Simulation summary

Compound	Symmetry	Case	Theory	Remark	Result
ZrPtSi	F-43m	-0.5% biaxial strain in the (001) plane	GW (G0W0@LDA)	-	computed VBM–CBM gap 1.6 eV
CsOs2O6	Fd-3m	at 12 GPa	r²SCAN+D3(BJ)+SOC	-	D(E) averaged from about 0.4 eV below to about 0.4 eV above EF 0.523 states/eV per atom
cubic perovskite RbMnF3	-	+1% biaxial strain in the (001) plane	AM05	doubtful	harmonic mean of the directional hole effective masses 2.910 mₑ
InAsNi2O6	R3	-	GGA-PBEsol	doubtful: the gap is so narrow that the bands may be inverted	harmonic mean of the directional hole effective masses 2.617 mₑ